Cr2O3 (01-12) covered by Fe2O3 (01-12), fit 2 was studied in r²SCAN+rVV10, where its work of separation equals 3.24 J/m2, its minimum distance across the interface d_min equals 1.93 Å and its interface dipole potential equals 0.187 eV.
Within r²SCAN+rVV10, RbCaF3 (110) covered by NbRu (101), fit 4 (remark: this method failed a lab check: work of separation) is found to have a work of separation of 1.19 J/m2.
TaON (111) covered by Cs2P3 (001) was studied in r²SCAN+rVV10, where its work of separation equals 0.355 J/m2, its minimum distance across the interface d_min equals 3.01 Å and its interface dipole potential equals -3.04 eV.
K (110)/rock salt-type VN (110) was studied in r²SCAN+rVV10, where its work of separation equals 1.23 J/m2, its W_adh (upper limit 2 × metal surface energy) equals 0.265 J/m2, its wetting angle θ equals 0 ° and its interfacial spacing d equals 2.25 Å.
Within r²SCAN+rVV10, CaCl2 (110) covered by Ca2SiO4 (010), fit 2 is found to have a work of separation of 1.05 J/m2, a minimum distance across the interface d_min of 2.14 Å and an interface dipole potential of -1.34 eV.
SrO2 (001) covered by CaNb2O6 (010) was studied in r²SCAN+rVV10, where its work of separation equals 0.888 J/m2, its minimum distance across the interface d_min equals 2.18 Å and its interface dipole potential equals 1.11 eV.
Within r²SCAN+rVV10, P4mm PbTiO3(210) on I4/m Ba2CaWO6(110) is found to have a work of separation of 1.82 J/m2, a minimum distance across the interface d_min of 1.83 Å and an interface dipole potential of 2.00 eV.
monoclinic BiVO4 (010) covered by Cu2ZnGeS4 (001) was studied in r²SCAN+rVV10, where its work of separation equals 0.796 J/m2, its minimum distance across the interface d_min equals 2.07 Å and its interface dipole potential equals -0.497 eV.